First-principles data

* RuCo4 (space group C2/m, No. 12): PET-OMat-S (machine-learned potential) Hill-averaged shear modulus GH 95.99 GPa, VRH Young's modulus 240.3 GPa, Poisson's ratio from the Hill-averaged bulk and shear moduli 0.252, speed of sound (longitudinal, polycrystalline) 5.455 km s⁻¹, aggregate shear-wave velocity VS 3.143 km s⁻¹, elastic-constant Debye temperature TD 460.2 K
* BiSbSe2I2 (space group Pmc21): PBE average electron effective mass 0.26 m_0